## MnPtB [Cmcm]
DFT (r2SCAN) results
calculated band gap: 0.0 eV

## monoclinic ordered Rb0.5Na0.5InF3 [#7]
hybrid DFT (HSE06) results
calculated band gap: 4.6 eV